{"compound": "free-standing ZrO2 slab (parent phase: monoclinic P21/c, orientation: (001), cation layers: 6)", "system": "2x1 cell, bare film, Hf-doped at 1 Zr sites, cell area 54 Å², dopants at the surface cation sites", "method": "PBEsol on r2SCAN+rVV10 geometries", "remark": "not checked against measurements", "solution energy (taking up monoclinic HfO2 and giving off monoclinic ZrO2) [eV per Hf]": 0.085, "change in vacuum-level discontinuity on dopant incorporation (surface near the dopants minus remote surface) [eV]": 0.04}